Q: What does r²SCAN+rVV10 give for tetragonal Ba₄Bi₄Sn in P4₂/nmc, #137?
A: The formation energy is -1.0 eV atom⁻¹.

Q: What does r²SCAN give for cubic In₂OY₆ in Fm3̄m, #225?
A: The formation energy is -1.0 eV atom⁻¹.

Task: estimate the r²SCAN result for rhombohedral Cd₄F₁₀Zn in R3̄m, #166.
Answer: formation energy -2.5 eV atom⁻¹

Q: What does r²SCAN+U give for monoclinic Cs₂F₁₂NpV₃ in C2/m, #12?
A: The formation energy is -3.3 eV atom⁻¹.

Task: estimate the r²SCAN result for Th2PtP2 in P63/mmc.
Answer: formation energy -1.6 eV atom⁻¹

Q: What does r²SCAN+rVV10 give for rhombohedral CeCsTe₂ in R3̄m, #166?
A: The formation energy is -1.7 eV atom⁻¹.

Q: What does r²SCAN give for rhombohedral P₂Rh₇Sr₃ in R3̄m, #166?
A: The formation energy is -0.7 eV atom⁻¹.

Q: What does r²SCAN give for tetragonal Ca₄F₁₀Mg in I4/m, #87?
A: The formation energy is -4.1 eV atom⁻¹.

Task: estimate the r²SCAN result for orthorhombic LaNi₆Zn₆ in Immm, #71.
Answer: formation energy -0.3 eV atom⁻¹

Q: What does r²SCAN give for monoclinic AuInPd₆ in C2/m, #12?
A: The formation energy is -0.3 eV atom⁻¹.

Q: What does r²SCAN+rVV10 give for rhombohedral MnRb₃S₈Sc₃ in R3̄m, #166?
A: The formation energy is -1.7 eV atom⁻¹.

Task: estimate the r²SCAN result for orthorhombic AgSnSr in Pnma, #62.
Answer: formation energy -0.5 eV atom⁻¹

Q: What does r²SCAN give for hexagonal CaCu₂Ge in P6₃/mmc, #194?
A: The formation energy is -0.3 eV atom⁻¹.

Q: What does r²SCAN give for Pd9In2Te in P4/mmm?
A: The formation energy is -0.4 eV atom⁻¹.

Q: What does r²SCAN+rVV10 give for triclinic C₈H₁₆CdCl₄N₆ in P1̄, #2?
A: The formation energy is -0.3 eV atom⁻¹.

Q: What does r²SCAN give for orthorhombic NpO₈P₂Sr in Cmce, #64?
A: The formation energy is -3.1 eV atom⁻¹.